Simulation summary

compound  case  functional  remark  result
a bilayer of MoSiGeN4 (N-Si-N-Mo-N-Ge-N from the bottom) on MoSiGeN4 (N-Ge-N-Mo-N-Si-N from the bottom) in AbBcBbA BaAcAaB stacking  sites lettered from the bottom, anions in capitals  rev-vdW-DF2  not checked against measurements  E_VBM − E_vac (top side) -5.902 eV; conduction band edge with respect to the vacuum level above the slab -4.588 eV
bilayer of GaSe-type GaInSe2 (Se-Ga-In-Se from the bottom) on GaSe-type GaInSe2 (Se-In-Ga-Se from the bottom) in AbbA BccB stacking  anion positions in capital letters, lowest atomic plane first  rev-vdW-DF2  not checked against measurements  E_VBM − E_vac (top side) -5.885 eV; conduction band edge with respect to the vacuum level above the slab -4.932 eV
PtSSe (Se-Pt-S upward) on PtS2, AbC BaC stacked heterobilayer  atomic planes listed from the bottom, A/B/C for anions, layers strained to share one in-plane unit cell  rev-vdW-DF2  not checked against measurements  E_VBM − E_vac (top side) -6.389 eV; conduction band edge with respect to the vacuum level above the slab -5.495 eV
a parallel bilayer of GaSe-type AlSe on GaSe in AbbA BccB stacking  sites lettered from the bottom, anions in capitals, strained to a common lattice  LDA  not checked against measurements  E_VBM − E_vac (top side) -5.671 eV; conduction band edge with respect to the vacuum level above the slab -4.183 eV
bilayer of GaSe-type Ga2SSe (S-Ga-Ga-Se from the bottom) on H-MoTe2 in AbA CaaC stacking  atomic planes listed from the bottom, A/B/C for anions, layers strained to share one in-plane unit cell  r²SCAN+rVV10  not checked against measurements  valence band edge Ev(K) relative to the vacuum above the top surface -4.883 eV; layer 1 character of the valence-band maximum (bottom layer = 1) 100 %; layer 2 character of the valence-band maximum (bottom layer = 1) 0.00 %; K-valley conduction band edge Ec relative to the vacuum level on the upper side -3.852 eV; fraction of the CBM probability density in layer 1 from the bottom 100 %; fraction of the CBM probability density in layer 2 from the bottom 0.00 %
SnSSe (Se-Sn-S upward) on HfSe2, AbC BaC stacked heterobilayer  atomic planes listed from the bottom, A/B/C for anions, layers strained to share one in-plane unit cell  r²SCAN+rVV10  not checked against measurements  vacuum-aligned VBM at Γ (upper-side vacuum) -6.231 eV; layer 1 character of the valence-band maximum (bottom layer = 1) 99 %; layer 2 character of the valence-band maximum (bottom layer = 1) 1 %; E_CBM at M w.r.t. the vacuum above the top surface -5.471 eV; fraction of the CBM probability density in layer 1 from the bottom 44 %; fraction of the CBM probability density in layer 2 from the bottom 56 %
bilayer of ZrSSe (S-Zr-Se from the bottom) on ZrSSe (Se-Zr-S from the bottom) in AcB CbA stacking  anion positions in capital letters, lowest atomic plane first  LDA  not checked against measurements  E_VBM − E_vac (top side) -5.912 eV; conduction band edge with respect to the vacuum level above the slab -5.665 eV
1L In2Se2Te (α-In2Se3 prototype, bottom→top Se-In-Te-In-Se)  geometry optimized from a polar guess, CN 4 metal at the bottom and CN 6 metal at the top  r²SCAN+rVV10  not checked against measurements; another form is lower than the polar one  vacuum-aligned VBM at Γ (upper-side vacuum) -5.885 eV; CBM energy at the Γ point referenced to the top-surface vacuum level -5.587 eV